Within r²SCAN, RbPSeS2 (Immm, No. 71) is found to have a non-SOC r2SCAN band gap of 1.63 eV.
Mn3PtO8 (R-3m, No. 166) was studied in r2SCAN+U+rVV10, where its density-of-states mass of conduction electrons equals 2.4 m_e, its effective density of states for electrons at T = 300 K equals 9.5e+19 cm⁻³, its E(next same-spin CB) − E(lowest CB) equals 0.17 eV, its energy separation to the opposite-spin conduction band minimum equals 0.78 eV, its effective mass (holes) equals 2.5 m_e and its m*_DOS,h equals 3.9 m_e.